Q: What does DD-RSH-CAM give for Be incorporated on the B sublattice (Be_B) in h-BN?
A: The Be–N nearest-neighbour bond length for charge +1 is 1.52 angstrom, the displacement of Be from the lattice site in charge state +1 is 0.36 angstrom, the Be–N nearest-neighbour bond length for charge 0 is 1.52 angstrom, the displacement of Be from the lattice site in charge state 0 is 0.06 angstrom, the Be–N nearest-neighbour bond length for charge -1 is 1.54 angstrom and the displacement of Be from the lattice site in charge state -1 is 0.00 angstrom.

Q: What does DD-RSH-CAM give for Be on Al's site in wurtzite AlN (P63mc)?
A: The Be–N nearest-neighbour bond length for charge 0 is 1.72 angstrom, the displacement of Be from the lattice site in charge state 0 is 0.45 angstrom, the Be–N nearest-neighbour bond length for charge -1 is 1.83 angstrom and the displacement of Be from the lattice site in charge state -1 is 0.03 angstrom.

Task: estimate the DD-RSH-CAM result for Be incorporated on the Al sublattice (Be_Al) in Al₇InN₈ (Cm) (atomically ordered alloy, substitution at the 4b Wyckoff site, 4 neighbouring N atoms, average site–N distance 1.89 Å).
Answer: Be–N nearest-neighbour bond length for charge +1 1.73 angstrom, displacement of Be from the lattice site in charge state +1 0.33 angstrom, Be–N nearest-neighbour bond length for charge 0 1.67 angstrom, displacement of Be from the lattice site in charge state 0 0.48 angstrom, Be–N nearest-neighbour bond length for charge -1 1.77 angstrom and displacement of Be from the lattice site in charge state -1 0.04 angstrom

Q: What does HSE06 give for Be incorporated on the Al sublattice (Be_Al) in Al₇ScN₈ (Cm) (ordered-alloy cell, site 2a, N coordination number 4, mean interatomic distance to these N atoms 1.91 Å)?
A: The Be–N nearest-neighbour bond length for charge +1 is 1.76 angstrom, the displacement of Be from the lattice site in charge state +1 is 0.35 angstrom, the Be–N nearest-neighbour bond length for charge 0 is 1.69 angstrom, the displacement of Be from the lattice site in charge state 0 is 0.58 angstrom, the Be–N nearest-neighbour bond length for charge -1 is 1.79 angstrom and the displacement of Be from the lattice site in charge state -1 is 0.03 angstrom.

Task: estimate the r2SCAN result for Be incorporated on the Si sublattice (Be_Si) in beta-Si₃N₄.
Answer: Be–N nearest-neighbour bond length for charge 0 1.72 angstrom, displacement of Be from the lattice site in charge state 0 0.01 angstrom, Be–N nearest-neighbour bond length for charge -1 1.71 angstrom, displacement of Be from the lattice site in charge state -1 0.07 angstrom, Be–N nearest-neighbour bond length for charge -2 1.73 angstrom and displacement of Be from the lattice site in charge state -2 0.01 angstrom